Simulation summary

[r2SCAN ΔSCF on HSE06 geometries] bilayer of a-Hf0.5Zr0.5O2 on top of a-SiO2, O atom (bonded to 3 Zr at 2.02 to 2.20 Å; 2.1 Å from the defect's centre; 5.1 Å into the amorphous Hf0.5Zr0.5O2 from the interface) at an O vacancy (charge +2; 5.6 Å into the amorphous Hf0.5Zr0.5O2 from the interface) in a stack (remark: atoms' shifts narrowly missed their lab check; one small model of the interface; includes a wider rearrangement of the stack): O 1s CLS vs. mean BE inside defect-free a-Hf0.5Zr0.5O2 = 0.31 eV
[DFT-r2SCAN] amorphous gallium zinc oxide with an atomic Ga:Zn ratio of 1:1, Zn atom (bonded to 4 O at 1.93 to 2.09 Å), pristine, quenched model 7 (remark: such values missed their lab check; a learned potential made the glass): nuclear quadrupole coupling constant C_Q of ⁶⁷Zn = -15.2 MHz, asymmetry parameter η of the electric field gradient tensor = 0.74
[r2SCAN + one-dimensional multiphonon theory with HSE06 coupling] hexagonal gallium nitride, As-N pair (As_N–N_i), total magnetic moment 1 μB for q = 0 and 0 μB for q = -1 (remark: the pair isn't bound at some charges; from an extrapolated curve; other routes probably dominate; such values missed their lab check badly, and real capture can be far faster): σp(T = 300 K) for direct multiphonon capture of a hole at a defect of charge -1 = 3.9e-24 cm²
[rev-vdW-DF2] β-Si3N4(0001) with NH2 and NH coverages of 6.0 and 6.0 nm⁻², band of the symmetric C-H stretch of CH3 bonded to C (6 modes per cell) at the reacting site after the step N-H* + Mo(NtBu)2(NMe2)2 → N-Mo(NtBu)2(NMe2)* + HNMe2, simulation cell of 1.5 nm² (remark: not checked against measurements; the product may have lower forms): IR intensity per cell with the field normal to the surface = 39 km/mol
[DFT-r2SCAN] wurtzite Al0.75Sc0.25N co-doped with Zn (4.17% of cation sites) and Hf (4.17% of cation sites), no applied stress, one quasirandom Al32Sc12Hf2Zn2N48 supercell, single-domain homogeneous reversal by way of the h-BN-type structure (remark: the same calculation in r2SCAN+rVV10 missed its lab check; real films switch at far lower fields): intrinsic coercive field from the maximum slope of the switching path, forward = 15.1 MV/cm, Ec (intrinsic, max. path slope, backward) = 14.4 MV/cm
[DFT-r2SCAN] rhodium aluminide (Pm-3m), vacancy-mediated Sc diffusion, replacing aluminum, with an aluminum-site vacancy as its partner: Q_Bader(Sc), lowest-energy state = 1.57 e, Sc magnetic moment in the lowest-energy configuration = 0 Bohr magnetons, ground-state relaxation volume = -0.2 Å³, d_min(Sc-Rh) in the lowest-energy configuration = 2.62 Å, d_min(Sc-Al) in the lowest-energy configuration = 2.98 Å
[binary-encounter-Bethe (BEB) theory on G0W0 levels//ωB97X-D3(BJ)] gaseous GeMe2(iPr), name: isopropyldimethylgermanium (remark: this method missed its lab check): σ_max (total electron-impact ionization) = 19.8 Å²
[r2SCAN on HSE06 geometries] h-BN (P63/mmc), N on B's site next to a vacancy of B, at the measured lattice, charge -2, spin 1/2, about C1 symmetry, nucleus: N with 1 N at 1.29 Å and 1 B at 1.43 Å, 1.29 Å from the atom with the most spin: ¹⁴N quadrupole coupling constant e²qQ/h = -5.38 MHz, N↑ − N↓ in the atom's Voronoi cell = 0.260 electrons
[RPBE] Si₂Ge≡Ge• centre near the SiO2/relaxed Si0.25Ge0.75(001) interface, 0.9 Å into the Si0.25Ge0.75 from interface 1, total charge 0, reaction: Ge• + HF → Ge-F + H (remark: one path at one site in one model; the released atom ends up bonded, not free; an end point may not be fully relaxed; the products have a lower arrangement; not checked against measurements): energy of the final state with respect to the neutral dangling bond plus free HF = 0.46 eV
[r2SCAN ΔSCF on r2SCAN+rVV10 geometries] clean, distorted cubic TaN(100) surface, surface Ta atom (bonded to 5 N, and to F of the adsorbate; 0.7 Å below the adsorbate-free surface's top heavy atom; one of 3 alike) beside intact adsorbed SiF4, 0.65 nm⁻² coverage (remark: its lab check passed, but had no case like this; the thin slab distorts; the surface is metastable, as it has a lower form; partly dissociated, with a bond stretched by over 18%; the slab is probably too thin, so it may be 0.4 eV off; its calibration, in a metal, may not carry over): Ta 4f7/2 core-level binding energy relative to EF (calibrated against one experimental peak) = 24.06 eV
[DFT-HSE06] alpha-quartz silica, C-Li pair (C_O–Li_i), charge 0, spin 1/2, about C1 symmetry, nucleus: Si with 3 O at 1.61 to 1.63 Å and 1 C at 1.83 Å, 1.83 Å from the atom with the most spin (remark: the isotropic part lacks core polarization): Si-29 contact hyperfine constant = 43.4 MHz, axial component b of the ²⁹Si hyperfine tensor (A∥ = a + 2b) = -1.51 MHz
[harmonic transition-state theory on optB88-vdW//rev-vdW-DF2] the reaction NH2* + O* → NH* + OH* on Al/Cu-terminated θ-CuAl2(101) (remark: the same calculation in rev-vdW-DF2 missed its lab check on barriers): log10 of the site-normalized forward rate constant in s⁻¹ at unit coverages, 200 °C = -1.0, log10 of the site-normalized forward rate constant in s⁻¹ at unit coverages, 300 °C = 1.4, log10 of the site-normalized forward rate constant in s⁻¹ at unit coverages, 400 °C = 3.0, 300 °C reverse rate constant per site at unit coverages, log10(k/s⁻¹) = 7.8